DFT results

compound; method; most stable charge with Fermi level in mid gap [e]
substitutional W at one S site next to a vacant S site in the same S plane of freestanding single-layer 2H-WS2; r²SCAN+rVV10; 0.00